Task: estimate the optB86b-vdW result for a bilayer of PtSSe (S-Pt-Se from the bottom) on GaS midway between AbbA BaC and AbbA CbA stacking (sites lettered from the bottom, anions in capitals, strained to a common lattice) (remark: not checked against measurements; sensitive to the choice of valence shells).
Answer: relative energy ΔE referenced to AbbA BaC stacking 11.99 meV per unit cell and interlayer separation measured between the facing planes of atoms 3.096 angstrom

Q: What does DFT (LDA) give for a bilayer of HfSSe (S-Hf-Se from the bottom) on GaSe in AbbA AcB stacking (sites lettered from the bottom, anions in capitals, strained to a common lattice) (remark: not checked against measurements)?
A: The relative energy ΔE referenced to AbbA BaC stacking is 45.88 meV per unit cell, the interlayer separation measured between the facing planes of atoms is 3.577 angstrom and the Δφ (electrostatic potential in vacuum, above minus below) is -207.4 mV.